DFT results

vdW-DF-cx gives BaLa2Cu [R-3m] a formation enthalpy of 0.17 eV per atom. DFT (r2SCAN) predicts that tetragonal CGePb [I41md] has a mean density of states in a window of roughly ±0.2 eV centred on EF of 0.477 states/eV per atom. DFT (PBEsol) predicts that tetragonal In2ScZn [P4/mmm] has a mean density of states in a window of roughly ±0.2 eV centred on EF of 0.333 states/eV per atom and a mean Fermi velocity ⟨vF⟩ of 7.547 10⁵ m/s. v2-sregTM predicts that rhombohedral As2TeZn [R3m] (under biaxial strain of +0.5% in the (0001) plane) has a computed energy band gap of 0.50 eV. DFT (PBEsol) predicts that tetragonal S2Sb2Te [I4/mmm] (remark: without LO-TO splitting) has a highest phonon wavenumber at q = 0 (without LO–TO splitting) of 291 1/cm. DFT (LDA) predicts that cubic AlFe2Hf [Fm-3m] (ε_[110] = +2%, uniaxial) (remark: doubtful: the smearing may have much effect on the result) has a net magnetic moment μ of 0.17 Bohr magnetons per atom. PET-OMat-S (machine-learned potential) predicts that hexagonal BaCo3Ni2 [P6/mmm] has a bulk modulus B0 of 82 GPa. DFT (r2SCAN) predicts that hexagonal FeGeHf [P63/mmc] has a net magnetic moment μ of 0.76 Bohr magnetons per atom. revTPSS predicts that trigonal AlCu2GaO4 [P-3m1] (under biaxial strain of +1.6% in the (0001) plane) has a mean atomic volume of 10.8 Å^3/atom. DFT (r2SCAN) predicts that trigonal SSc6Sn2 [P-3m1] has a mean atomic volume of 22.0 Å^3/atom. DFT (PBEsol) gives PbTiAs2O8 [C2/m] an orientationally averaged effective hole mass (harmonic average) of 0.975 m_e. AM05 predicts that orthorhombic Pd3Si5Ta [Imm2] has a computed energy band gap of 0.00 eV. hybrid DFT (HSE06) predicts that trigonal Be4Cd2Se3Te3 [P3m1] has a mean atomic volume of 23.5 Å^3/atom. DFT (r2SCAN) predicts that trigonal CrMo2N4Ru [P3m1] (P3m1 ordering, 4% unlike pairs) has a formation enthalpy of -0.23 eV per atom. HSEsol gives trigonal Bi2CN2O2 [P-3m1] a computed min. direct gap of 3.196 eV and an optical transition energy (median) of 6.389 eV. DFT (PBEsol) predicts that orthorhombic Fe8MnPt3 [Pmmm] (remark: not the ground state) has a mean density of states in a window of roughly ±0.4 eV centred on EF of 1.364 states/eV per atom, a spin polarization near the Fermi level of -13.66 % and a largest local spin magnetic moment μ_spin of 2.635 Bohr magnetons.